Computed values

1. 2H-SiGe(11-20), 7.9-Å-thick slab passivated with hydrogen: r²SCAN CBM depth below vacuum 2.99 eV
2. Cs6Cl5Br (space group Cmmm), neutral Cl vacancy (site 1 of 3), 24-atom cell: PBE0 (remark: doubtful) total magnetic moment per cell 0.000 Bohr magnetons, maximum atom-resolved spin moment 0.000 Bohr magnetons
3. AlIn (space group R-3m, rhombohedral), Si_In, 1 out of 16: GGA-PBEsol (remark: doubtful: it includes the strain energy of another functional's geometry) substitution energy E_sub 0.41 eV
4. TiAu2 (space group I4/mmm, tetragonal): DFT-LDA total magnetic moment per atom 0.00 μB per atom
5. CuCdSn2O6 (space group R3): r2SCAN+rVV10 density of states N(E) averaged over approximately E_F ± 0.4 eV 0.246 states/eV per atom, spin polarization near E_F -99.84 %, maximum atom-resolved spin moment 0.673 Bohr magnetons
6. RuFe2Ni(110) (space group P4/mmm, tetragonal), 8.4 Å thick: GGA-PBE density of states N(E) averaged over approximately E_F ± 0.2 eV 1.330 states/eV per atom, spin polarization near E_F -1.94 %, maximum atom-resolved spin moment 2.981 Bohr magnetons
7. Au3Ag5 (space group P-6m2, hexagonal), Va_Ag^{0} (site 2 of 3), supercell size: 24 atoms: GGA-PBE density of states N(E) averaged over approximately E_F ± 0.4 eV 0.291 states/eV per atom
8. MoPBr (space group P63mc), sheet, 2 layers: DFT-LDA (remark: doubtful) E_vac − E_F 5.92 eV
9. BaSrCa8 (space group P4/m): DFT-LDA (remark: doubtful: it includes the strain energy of another functional's geometry) ΔH_f 0.04 eV atom⁻¹
10. ZrB12 (space group Fm-3m, cubic): GGA-PBEsol density of states N(E) averaged over approximately E_F ± 0.4 eV 0.100 states/eV per atom
11. Al3PAsSb (space group Cm), neutral Al-on-Sb antisite, 54-atom cell: r2SCAN+D3(BJ) theoretical energy separation between the highest filled and lowest empty states 0.180 eV
12. ScGaS3 (space group P3m1, trigonal): HSE theoretical minimum direct band gap 2.330 eV
13. CaB6 (space group Pm-3m), (110) surface, 5.8 Å film: GGA-PBEsol surface formation energy 3.04 J/m²
14. Sc2InN3(100) (space group C2/m, monoclinic), 4.8 Å thick: GGA-PBEsol mean NN distance 2.163 Å, geometric slab thickness excluding atomic radii 3.490 Å, minimum atomic pair distance r_min 2.114 Å
15. ZrO2 (space group P42/nmc), (100) surface, 7.2 Å film: PBE0@PBE theoretical minimum direct band gap 6.114 eV [experiment: ZrO2 (tetragonal, P42/nmc): smallest direct gap = 5.87 eV (film, nanostructure, 5 nm layers in Al2O3 nanolaminate, Al2O3 absorption subtracted, optical transmission and reflection)]
16. antifluorite Be2B(111), 15.8 Å thick: GGA-PBE density of states N(E) averaged over approximately E_F ± 0.2 eV 0.321 states/eV per atom
17. TaInS2 (space group P-6m2, hexagonal): GGA-PBEsol cell volume per atom 20.3 A^3/atom
18. YScSi2O7 (space group C2, monoclinic), Va_Si^{0}, supercell size: 33 atoms: r2SCAN+rVV10 (remark: doubtful: the run may have ended in a false, metastable or unconverged electronic or spin state) total magnetic moment per cell 4 Bohr magnetons, maximum atom-resolved spin moment 1.300 Bohr magnetons
19. SnGe2SiO8 (space group Pmmn, orthorhombic): r²SCAN ΔH_f -2.06 eV atom⁻¹
20. FeNiAs4 (space group R-3m), (11-20) surface, 6.1 Å film: PET-OMat-S (machine-learned potential) surface formation energy 0.58 J/m²
21. CdHg2Te3 (space group P3m1), Br substituting for Te (next to 4 Hg), 1 in 12: r²SCAN cell parameter a 4.685 Å, lattice constant c 11.37 Å, mean dopant–neighbour distance over the 4 closest atoms 3.079 Å, relative change in mean atomic volume 1.523 %
22. CaNi2Si2 (space group I4/mmm, tetragonal): DFT-LDA cell volume per atom 14.4 A^3/atom
23. Pt2S3Te (space group P3m1, trigonal), As_S (site 2 of 3), 1 out of 12: rVV10 density of states N(E) averaged over approximately E_F ± 0.4 eV 0.285 states/eV per atom
24. K2NaAlAsP (space group Ima2, orthorhombic): GGA-PBE ⟨ε_∞⟩ 6.293, long-wavelength refractive index n_∞ averaged over polarisation directions 2.509